First-principles data

formula & symmetry & case & functional & volume [Å³ per atom] \\
\hline
Nb4Co3Ni3Cu2 & Pm & -1.6% biaxial strain in the (001) plane & HSE06 & 13 \\